Calculations on the point defect V_Au^{0} in tetragonal AuCuPt4 (P4/mmm, #123) (24-atom supercell, referenced to the pure elements) with MACE-MPA-0 (machine-learned potential) yield a formation enthalpy of 0.79 eV.

With PBEsol, we obtain for the point defect Mn_Mo (site 2 of 4) in trigonal MoRu2 (P3m1, #156) (dopant: Mn, 8.33%) a unit-cell parameter a of 2.721 Å, a lattice constant c of 25.95 Å, an average bond length at the dopant site (12 nearest neighbors) of 2.672 Å and a relative change in volume per atom of -0.916 %.

Calculations on InGaSSe (Pmn21) with PBEsol yield a polycrystalline transverse sound velocity of 2.071 km/s and a Debye characteristic temperature from elastic data of 240.7 K.

Calculations on As substituting for S in pyrite-type RuS2 (Pa-3) (1 in 16) with PET-OMat-S (machine-learned potential) yield a substitutional energy of 0.67 eV.